Task: estimate the r2SCAN ΔSCF on r2SCAN+rVV10 geometries result for a B atom (bonded to 3 Cl, and to O of the surface) of intact adsorbed BCl3 on α-quartz SiO2(0001) with 9.7 geminal silanols per nm² (coverage 0.70 per nm²) (remark: its lab check passed, but had no case like this).
Answer: BE(B 1s) relative to E_vac of the surface prior to adsorption (single-line experimental calibration) 198.81 eV

Task: estimate the PBEsol ΔSCF on r2SCAN+rVV10 geometries result for a B atom (bonded to 3 Cl, and to O of the surface) of intact adsorbed BCl3 on α-Al2O3 (0001) (hydroxylated, bridging OH: 15.3 nm⁻²) (surface concentration Γ = 0.73 nm⁻²) (remark: its lab check passed, but had no case like this; a bond of the surface opens).
Answer: BE(B 1s) relative to E_vac of the surface prior to adsorption (single-line experimental calibration) 197.43 eV

Q: What does r2SCAN ΔSCF on r2SCAN+rVV10 geometries give for a B atom (bonded to 3 Cl, and to N of the surface) of intact adsorbed BCl3 on Si(100)-(2×1), with one NH2 and one H on each dimer, and every NH2 on the same side of the row (coverage 0.85 per nm²) (remark: its lab check passed, but had no case like this)?
A: The BE(B 1s) relative to E_vac of the surface prior to adsorption (single-line experimental calibration) is 196.89 eV.